Compound, Case, Functional, Remark, ⁶⁷Zn quadrupolar coupling constant C_Q [MHz], Electric-field-gradient (EFG) asymmetry η
"indium zinc oxide (amorphous, 1 In per 5 Zn)", "Zn atom (bonded to 5 O; 2.59 Å from the defect) at interstitial H (charge -1; as a hydroxyl; nearest metals Zn at 2.4 Å, Zn at 2.4 Å, Zn at 2.4 Å, Zn at 2.6 Å and Zn at 2.7 Å)", r2SCAN, "such values missed their lab check; a learned potential made the glass; metals trap two of the electrons, and in HSE06 such forms are almost never as stable as charge +1; includes a lasting rearrangement of the glass", 17.6, 0.05
amorphous Ga-Zn oxide (Ga:Zn = 1:5), "Zn atom (bonded to 3 O and 1 H; to 4 O without the defect; 1.65 Å from the defect) at an O vacancy holding one H (charge -1; as H on metal; the missing O was bonded to 4 Zn; nearest metals Zn at 1.9 Å, Zn at 2.0 Å, Zn at 2.1 Å, Zn at 2.2 Å and Zn at 3.4 Å)", r2SCAN, "such values missed their lab check; a learned potential made the glass; it may ionize in a larger cell; metals trap two of the electrons, and in HSE06 such forms are almost never as stable as charge +1; the sign means little, as η is near 1", 14.5, 0.99